Computed values

| Compound | Symmetry | Case | Method | Result |
|---|---|---|---|---|
| orthorhombic Sn₃Ge₃Si₄ | Imm2, No. 44 | +2.4% equibiaxial strain in (100) | PBE | cell length a 4.114 Å; cell length b 4.275 Å; length of lattice vector c 30.30 Å; crystallographic density Dx 4.277 g/cm³; ⟨dNN⟩ 2.538 Å; shortest Sn–X distance (X in the first shell) 2.619 Å |
| NiAg3 | P4/mmm | -1.5% uniaxial strain along [110], other dimensions held | PBEsol | lowest optical phonon frequency at Γ (imaginary shown as negative) 94.89 cm^-1 |